rutile phase of TiO2, epitaxial (001) film retaining 50% of the pseudomorphic strain on MoO2, space group I-4, indexed on the ideal rutile cell with a ≤ b, monodomain, fixed strain, T = 0 K
functional: DFT-LDA
remark: the same calculation in r2SCAN+rVV10 missed its lab check; undoped rutile TiO2 comes out much too soft
average static dielectric constant: 174
zero-frequency dielectric constant for E ⊥ film plane: 267
ε_a(0): 128
static permittivity in the b direction: 128
static permittivity ε_c: 267

glassy Ga2O3, one H2O molecule, energetically preferred site in one glass model, centered 1.92 Å from the nearest atom of the unperturbed network, closest approach H–O at 1.38 Å
functional: PBE0-D3(BJ) on r2SCAN+rVV10 geometries
remark: not checked against measurements; a learned potential made the glass; for the intact gas, which may also react with the glass
gas insertion energy E_ins (w.r.t. the free gas, negative for binding): -0.82 eV

gaseous TiF2(NH2)⁺, cation of: amidodifluorotitanium
functional: ωB97M-V//ωB97X-D3(BJ)
multiplicity of the most stable spin state: 1

gas-phase dissociative ionization e⁻ + AuMe(PMe3) → AuMe⁺ + PMe3 + 2 e⁻
functional: r2SCAN-D4//ωB97X-D3(BJ)
remark: not checked against measurements
thermochemical threshold E_th(0 K): 11.55 eV

Te substituting for Mo in free-standing monolayer 2H-MoTe2
functional: dielectric-dependent range-separated hybrid r2SCAN
remark: such values missed their lab check
(+2/+1) charge transition level above the VBM: -0.19 eV
(+2/+1) charge transition level below the CBM: 2.09 eV
ε(+2/+1) vs. vacuum: -5.59 eV
(+1/0) charge transition level above the VBM: 0.41 eV
(+1/0) charge transition level below the CBM: 1.49 eV
ε(+1/0) vs. vacuum: -4.99 eV

graphite(0001) surface, one impact of a neutral 5 eV Ar atom, 45° off-normal incidence, aimed along a line 1.90 Å from one top-layer C atom and 1.47 Å from another, substrate temperature 0 K
functional: r2SCAN molecular dynamics
remark: not checked against measurements; the total energy wasn't well conserved; one trajectory, not a mean
final kinetic energy of the scattered Ar atom: 2.76 eV
reflected Ar energy as a percentage of its incident energy: 55.2 %

(111) face of silicon whose topmost atoms each carry a single hydrogen atom, C atom (in C5H3F6O2; bonded to 2 C and O) of reacted hexafluoroacetylacetone (enol) (turned into C5H3F6O2 (with H from the slab, on Si)), coverage 0.87 × 10¹⁴ cm⁻²
functional: PBEsol ΔSCF on r2SCAN+rVV10 geometries
remark: not checked against measurements; other products may be lower
ΔE_B(C 1s) vs. C bonded to O and 2 C in Hhfac(g) (heavy-neighbor distances 1.31, 1.36 and 1.52 Å): -2.67 eV

bare Mo(110), C atom (in C5H4; bonded to 2 C, and to 2 Mo of the surface) of the adsorbed product of the step C5H5* → C5H4* + H* (earlier: Cp is adsorbed alone), coverage 0.89 per nm²
functional: r2SCAN ΔSCF on r2SCAN+rVV10 geometries
remark: not checked against measurements; the product may have lower forms
core-level C 1s binding-energy shift (relative to C bonded to H and 2 C in gaseous CpH, 1.35 and 1.46 Å from its heavy neighbours, after adding the adsorbate-free surface's work function): -1.81 eV
initial-state part of the C 1s shift (relative to C bonded to H and 2 C in gaseous CpH, 1.35 and 1.46 Å from its heavy neighbours, after adding the adsorbate-free surface's work function): 1.64 eV
final-state (screening) part of the C 1s shift (relative to C bonded to H and 2 C in gaseous CpH, 1.35 and 1.46 Å from its heavy neighbours, after adding the adsorbate-free surface's work function): -3.45 eV

lithium–chromium neutral-atom pair in isolation, lowest-energy state found, with respect to the isolated atoms
functional: scalar-relativistic ωB97M-V
remark: not checked against measurements
interaction potential at an internuclear distance of 2.2 Å: -0.887 eV

amorphous Si3N4 slab terminated by NH2 (4.3 nm⁻²) and NH (4.3 nm⁻²), N atom (bonded to 2 C and Zr; one of 2 alike) of intact adsorbed ZrCp(NMe2)3, coverage 0.86 × 10¹⁴ cm⁻²
functional: r2SCAN ΔSCF on r2SCAN+rVV10 geometries
remark: its lab check passed, but had no case like this; one small patch, and a learned potential made the glass; the surface is metastable, as it has a lower form; partly dissociated, with a bond stretched by over 18%; a bond of the surface opens
N 1s core ionization energy (relative to the vacuum level of the surface with no adsorbate, calibrated using one experimental peak): 402.34 eV
N 1s binding energy shift relative to the substrate peak: 1.32 eV
initial-state part of BE(N 1s) − BE(substrate N 1s): 1.31 eV
final-state relaxation term in BE(N 1s) − BE(substrate N 1s): 0.01 eV

a-HfO2 with a surface OH coverage of 6.7 per nm², inhibitor layer of pivalic acid (bound by tBuCOOH + OH* → C5H9O2* + H2O), lateral cell area: 1.19 nm²
functional: rev-vdW-DF2//r2SCAN+rVV10
remark: r2SCAN+rVV10 missed its lab check on layers' densities and losses; one patch of a glass that a learned potential made
differential adsorption reaction energy per molecule, 0 → 0.8 molecules/nm² (negative = exothermic): -0.62 eV
differential adsorption reaction energy per molecule, 0.8 → 1.7 molecules/nm² (negative = exothermic): -0.73 eV
differential adsorption reaction energy per molecule, 1.7 → 2.5 molecules/nm² (negative = exothermic): -0.67 eV
differential adsorption reaction energy per molecule, 2.5 → 3.3 molecules/nm² (negative = exothermic): -0.56 eV
differential adsorption reaction energy per molecule, 3.3 → 4.2 molecules/nm² (negative = exothermic): 0.72 eV

bare W(110), reaction PhNMe2 → C8H10N* + H* (by C-H scission; PhNMe2 = N,N-dimethylaniline), 1.13 nm² cell
functional: RPBE//r2SCAN+rVV10
remark: r2SCAN+rVV10 missed its lab check on barriers
activation energy E_a referenced to the adsorbed state: 0.91 eV
saddle-point energy relative to the isolated reactants: -0.09 eV

zinc-blende GaAs (F-43m), As on Ga's site next to interstitial H, in its lowest form at each charge
functional: hybrid DFT (HSE06)
min eig(P_ij), elastic dipole tensor, q = -1, E_F − E_VBM = 0 (positive for expansion): 6.0 eV
intermediate principal value of the elastic dipole tensor (positive = expansive) for charge state -1, Fermi level at the VBM: 6.0 eV
elastic dipole tensor, max. principal value (q = -1, E_F at VBM, > 0 for expansion): 7.2 eV

vacant O site in amorphous In–Ga oxide (In:Ga = 1:1), 180-atom supercell, sample 7
functional: hybrid DFT (HSE06)
remark: a learned potential made the glass; not checked against measurements; corrected for the glass's own relaxation
long-range diffusion barrier relative to the most stable site, q = +2: 1.33 eV

lithium–selenium neutral-atom pair in isolation, lowest-energy state found, with respect to the isolated atoms
functional: scalar-relativistic ωB97M-V
remark: not checked against measurements
interaction potential at an internuclear distance of 0.1 Å: 7176.7 eV
interaction potential at an internuclear distance of 0.125 Å: 4989.0 eV
interaction potential at an internuclear distance of 0.15 Å: 3617.0 eV
interaction potential at an internuclear distance of 0.2 Å: 2060.7 eV
interaction potential at an internuclear distance of 0.25 Å: 1278.7 eV
interaction potential at an internuclear distance of 0.3 Å: 853.2 eV

gas-phase reaction Al(CH3)3 + SiF(OSiH3)3 → Al(CH3)2F + Si(CH3)(OSiH3)3, second reactant: a molecular model of a fluoride; surface modeled: silica
functional: CCSD(T)//ωB97X-D3(BJ)
remark: not checked against measurements
ΔH_r(T = 298 K): -52.0 kJ mol⁻¹

the reaction Ti(NH2)I3* → TiI3* + NH2* on N/Ti-terminated TiN(100)
functional: rev-vdW-DF2
Ti–N distance in the transition state, breaking bond: 4.12 Å
magnitude of the imaginary frequency at the transition state in the rigid-slab approximation: 78 cm⁻¹
net adsorbate charge at the transition state from Bader analysis: -0.82 e
ZPE correction to E_a,fwd: -0.05 eV

amorphous In-Ga-Zn-O (In:Ga:Zn = 1:3:2), H atom (neighbours Ga at 1.81 Å (which has 4 O), In at 2.00 Å (5 O), In at 2.30 Å (5 O); nearest O at 2.40 and 2.40 Å) at an O vacancy holding two H (charge +2; as one H on metal and a hydroxyl; the missing O was bonded to 2 In and 1 Ga; nearest metals Ga at 1.9 Å, In at 2.1 Å, In at 2.2 Å, Ga at 3.2 Å and Ga at 3.2 Å)
functional: DFT (r2SCAN)
remark: such values missed their lab check, which had only other elements; a learned potential made the glass
nuclear quadrupole coupling constant C_Q of ²H: -0.031 MHz
η_Q: 0.57

bare C54-TiSi2(001), reaction pyridine → C5H4N* + H* (by C-H scission), 1.57 nm² cell
functional: r2SCAN+rVV10
remark: other bonds change too; the slab has a lower form
d_TS(C–H) of the bond cleaved in the reaction: 1.37 Å
lower bound on the saddle-point imaginary frequency: 734 cm⁻¹
zero-point energy of the transition state less that of the separated reactants: -0.17 eV

ordered Hf0.5Zr0.5O2 (Pc, #7), Ag diffusing interstitially, an ordered alloy, path: the lowest for long-range travel along one line, charge +2
functional: DFT (r2SCAN)
remark: not checked against measurements
E_mig: 1.66 eV

amorphous In-Ga-Zn-O (In:Ga:Zn = 1:1:4), O atom (bonded to 1 Ga and 2 Zn; 2.79 Å from the defect) at interstitial H (charge -1; as H on metal; nearest metals In at 1.8 Å, Ga at 2.4 Å, Zn at 2.6 Å, Zn at 2.7 Å and Ga at 3.3 Å)
functional: LAK on r2SCAN geometries
remark: such values missed their lab check; a learned potential made the glass; usually not the lowest form at this charge
electric quadrupole coupling constant C_Q of the O-17 nucleus: 4.24 MHz

interstitial H in amorphous In-Zn-O with an In/Zn atomic ratio of 1/5, 150-atom model no. 5, E_F = E_CBM, chemical potential from ½H2
functional: DD-PBE0
remark: a learned potential made the glass; not checked against measurements
formation energy of the energetically most favourable site, charge +1: -0.69 eV
E_form at the most stable site (q = -1, hydride only for q = -1): 0.45 eV

amorphous Al2O3 surface at a coverage of 7.2 OH per nm², C atom (bonded to 3 H and Al) of intact adsorbed AlMeCl2, coverage 0.90 × 10¹⁴ cm⁻²
functional: r2SCAN ΔSCF on r2SCAN+rVV10 geometries
remark: not checked against measurements; one small patch, and a learned potential made the glass; the surface is metastable, as it has a lower form
core-level C 1s binding-energy shift (relative to C bonded to 3 H and Al in gaseous AlMeCl2): -1.64 eV
initial-state part of the C 1s shift (relative to C bonded to 3 H and Al in gaseous AlMeCl2): -1.02 eV
final-state (screening) part of the C 1s shift (relative to C bonded to 3 H and Al in gaseous AlMeCl2): -0.62 eV

isolated Ga atom on defective free-standing ML 1T-PtSe2 (one V_Se, upper Se sublayer)
functional: r2SCAN+rVV10
remark: not checked against measurements; may not be converged; from below, a trap on the path costs more to leave; leaving the opening costs more
ΔE‡ for downward passage through the sheet, relative to the landing site on the upper face: 1.85 eV
through-layer migration barrier for an atom landing on the lower face, relative to its landing site: 0.39 eV

3C-SiC (F-43m), Er on Si's site, charge -1
functional: DFT (r2SCAN)
isotropic on-site force constant of Er: 23.7 eV/Å²

dimerized Si0.5Ge0.5(100) (2×1) with one H adsorbed on every dimer atom, recoil ejection of H from the surface, outermost H atom with 1 H-Ge bond to the surface, recoil along the outward surface normal, 1.22 nm² cell, 0 K
functional: r2SCAN molecular dynamics
remark: not checked against measurements
estimated outward translational energy of the desorbed H atom after a recoil of 3.324 eV: 0.09 eV
estimated outward translational energy of the desorbed H atom after a recoil of 4.738 eV: 1.53 eV

an isolated pair of neutral Co and Sr atoms, lowest electronic state found, relative to the separate atoms
functional: scalar-relativistic PBE0
remark: not checked against measurements
interaction potential at an internuclear distance of 0.6 Å: 929.1 eV
interaction potential at an internuclear distance of 0.7 Å: 533.4 eV
interaction potential at an internuclear distance of 0.8 Å: 297.9 eV
interaction potential at an internuclear distance of 0.9 Å: 171.8 eV
interaction potential at an internuclear distance of 1 Å: 102.2 eV
interaction potential at an internuclear distance of 1.1 Å: 62.05 eV

low-density a-InGaZnO4 model with ρ = 4.75 g·cm⁻³, O atom (bonded to 2 In and 1 Ga; 3.54 Å from the defect) at interstitial H (charge -1; as a hydroxyl; nearest metals Ga at 2.5 Å, Zn at 2.5 Å, Ga at 2.9 Å, Zn at 2.9 Å and Zn at 3.2 Å)
functional: LAK on r2SCAN geometries
remark: such values missed their lab check; a learned potential made the glass; metals trap two of the electrons, and in HSE06 such forms are almost never as stable as charge +1; includes a lasting rearrangement of the glass
electric quadrupole coupling constant C_Q of the O-17 nucleus: 4.39 MHz

gaseous RuH2, name: ruthenium dihydride
functional: ωB97X-D3(BJ)
charge on the Ru atom from Hirshfeld population analysis (HPA): 0.23 e
Hirshfeld charge per H atom: -0.12 e
Hirshfeld spin population on the Ru atom: 2.00
spin population (Hirshfeld) of each hydrogen atom: 0.00

amorphous In-Ga-Zn-O (In:Ga:Zn = 2:3:1), hydroxyl's O at interstitial H (charge +1)
functional: LAK ΔSCF on r2SCAN geometries
remark: a learned potential made the glass; some sites include a lasting rearrangement of the glass
1-sigma scatter of the oxygen 1s core-electron binding energy shift (ΔCEBE) across 8 sites: 0.35 eV

Si dangling bond (two Si and one O back bonds) near the interface of HfO2 on Si(001) with a SiO2 interlayer, 0.5 Å into the Si from interface 4, the lower (001) face of Si against SiO2, total charge +1, reaction: Si-H + H in a bond of the channel → bare Si + H2
functional: HISS
remark: one path at one site in one model; the same calculation in HSE06 missed its lab check
activation energy of the forward reaction: 1.40 eV
E_TS − E_FS: 0.93 eV
reaction energy: 0.47 eV

gaseous Si(CH2SiMe3)F3
functional: PBE0-D3(BJ)
Si-C bond distance, center to ligand: 1.817 Å
Si-F bond distance, center to ligand: 1.581 Å
IAO atomic charge at the Si centre: 1.93 e
q_Bader(Si), central atom: 3.21 e